DFT results

Task: estimate the SOGGA11 result for Li2NaAuO (P4/mmm).
Answer: hole eff. mass (directional harmonic avg.) 0.130 m0, shear modulus (VRH average) 27.92 GPa, E_Hill 70.70 GPa, second-order elastic constant C11 94.28 GPa and second-order elastic constant C12 64.33 GPa

Task: estimate the MGGAC result for Mg2Al2S2Se3 (P-3m1).
Answer: hole eff. mass (directional harmonic avg.) 0.656 m0

Q: What does SG4 give for Na2Li2CaP2 (R-3m) (remark: doubtful)?
A: The hole eff. mass (directional harmonic avg.) is 0.381 m0.

Q: What does r2SCAN meta-GGA give for Li2CrOBr5 (Cm) (remark: doubtful)?
A: The hole eff. mass (directional harmonic avg.) is 2.534 m0.

Task: estimate the SG4 result for Ag2ZnGeS4 (I-42m).
Answer: hole eff. mass (directional harmonic avg.) 0.278 m0

Q: What does v2-sregTM give for AgAl3As2Se2 (P-4m2)?
A: The hole eff. mass (directional harmonic avg.) is 0.419 m0.

Task: estimate the r2SCAN+D3(BJ) result for CaHgF4 (P4/mmm) (remark: doubtful).
Answer: hole eff. mass (directional harmonic avg.) 4.941 m0

Task: estimate the r2SCAN+rVV10 result for InAl3O6 (Cm).
Answer: hole eff. mass (directional harmonic avg.) 2.877 m0

Task: estimate the r2SCAN meta-GGA result for Fr2YInI6 (Fm-3m).
Answer: hole eff. mass (directional harmonic avg.) 0.490 m0

Q: What does r2SCAN meta-GGA give for K2ZrTeO6 (Fm-3m) (remark: doubtful)?
A: The hole eff. mass (directional harmonic avg.) is 1.462 m0.

Task: estimate the DFT (PBEsol) result for ZnHgS2 (I-42d).
Answer: hole eff. mass (directional harmonic avg.) 0.210 m0, shear modulus (VRH average) 24.06 GPa, E_Hill 64.70 GPa, second-order elastic constant C11 89.10 GPa, second-order elastic constant C12 60.67 GPa and second-order elastic constant C13 59.54 GPa

Q: What does TM give for TiHf2O6 (P-31m)?
A: The hole eff. mass (directional harmonic avg.) is 0.817 m0.

Q: What does DFT-LDA give for Mg3Hf2ZrIr3In3 (Imm2) (remark: doubtful)?
A: The hole eff. mass (directional harmonic avg.) is 0.551 m0.

Q: What does r2SCAN meta-GGA give for BaLaH5 (C2/c)?
A: The hole eff. mass (directional harmonic avg.) is 0.830 m0.

Task: estimate the r2SCAN+D3(BJ) result for GaB3N4 (P-43m).
Answer: hole eff. mass (directional harmonic avg.) 0.653 m0 and ΔH_mix relative to GaN (F-43m) and BN (F-43m) 380.6 meV atom⁻¹

Q: What does r2SCAN+D3(BJ) give for La2YScO8 (Cm)?
A: The hole eff. mass (directional harmonic avg.) is 1.905 m0 and the ΔH_mix relative to LaYO4 (Cm) and LaScO4 (Cm) is 3.326 meV atom⁻¹.

Q: What does DFT (PBEsol) give for CuAlBr4 (I-4) (remark: doubtful)?
A: The hole eff. mass (directional harmonic avg.) is 3.232 m0.

Task: estimate the r2SCAN+rVV10 result for Sr2PbS4 (P2_1/m).
Answer: hole eff. mass (directional harmonic avg.) 0.535 m0

Q: What does r2SCAN meta-GGA give for Cs2ZnGeCl6 (Fm-3m) (remark: doubtful: the cell's symmetry or starting geometry may have kept it from a lower structure)?
A: The hole eff. mass (directional harmonic avg.) is 0.664 m0.

Task: estimate the r2SCAN meta-GGA result for MgCd2PbSSe3 (Pm) (remark: doubtful).
Answer: hole eff. mass (directional harmonic avg.) 0.542 m0

Task: estimate the rVV10 result for ZnCd3At8 (P-3m1).
Answer: hole eff. mass (directional harmonic avg.) 0.741 m0, shear modulus (VRH average) 7.61 GPa, E_Hill 20.37 GPa, second-order elastic constant C11 40.13 GPa, second-order elastic constant C12 18.47 GPa and second-order elastic constant C13 12.39 GPa

Task: estimate the r2SCAN meta-GGA result for ScVO4 (P2/c).
Answer: hole eff. mass (directional harmonic avg.) 1.439 m0 and energy relative to the I41/amd phase 50.49 meV atom⁻¹

Q: What does r2SCAN meta-GGA give for NaAgCaPbCl6 (R3) (remark: doubtful)?
A: The hole eff. mass (directional harmonic avg.) is 6.613 m0.

Task: estimate the AM05 result for RbTlPb2Cl6 (R3).
Answer: hole eff. mass (directional harmonic avg.) 0.402 m0

Q: What does DFT (PBEsol) give for Ca2HgO3 (R-3m)?
A: The hole eff. mass (directional harmonic avg.) is 1.062 m0, the shear modulus (VRH average) is 20.03 GPa, the E_Hill is 55.94 GPa, the second-order elastic constant C11 is 129.4 GPa and the second-order elastic constant C12 is 50.74 GPa.

Q: What does r2SCAN meta-GGA give for MgIn2S4 (I-42m) (remark: doubtful)?
A: The hole eff. mass (directional harmonic avg.) is 0.618 m0.

Task: estimate the DFT (PBEsol) result for PbCdSn2S4 (C2/m) (remark: doubtful: the gap is so narrow that the bands may be inverted).
Answer: hole eff. mass (directional harmonic avg.) 0.208 m0

Task: estimate the r2SCAN+rVV10 result for CaGa2Sb2O7 (R32) (remark: doubtful).
Answer: hole eff. mass (directional harmonic avg.) 1.391 m0

Q: What does r2SCAN+D4 give for N2H8AtCl (F-43m)?
A: The hole eff. mass (directional harmonic avg.) is 1.935 m0, the ω_max(Γ) of the simulation cell is 3270 cm^-1 and the ΔH_mix relative to NH4At (P-43m) and NH4Cl (P-43m) is 27.53 meV atom⁻¹.

Q: What does DFT (PBEsol) give for LuGaAl2O6 (R3m)?
A: The hole eff. mass (directional harmonic avg.) is 0.923 m0, the shear modulus (VRH average) is 80.89 GPa, the E_Hill is 213.7 GPa, the second-order elastic constant C11 is 293.5 GPa and the second-order elastic constant C12 is 183.2 GPa.

Task: estimate the r2SCAN meta-GGA result for KScZr2O6 (Imm2).
Answer: hole eff. mass (directional harmonic avg.) 1.288 m0

Q: What does MVS give for InSb2Se (P-1)?
A: The hole eff. mass (directional harmonic avg.) is 0.352 m0.